According to r2SCAN, S-site N (NS) in a sheet of HfSn2S2Se4 (on 1 of 6 sublattice sites) has an electron work function of 6.36 eV. At the r2SCAN+SOC level, Au-site Cd (CdAu) in Ba2AuZn3 [Fmmm, orthorhombic] (on 1 of 4 sublattice sites) shows a DOS near EF (about ±0.4 eV) of 0.705 states/eV per atom.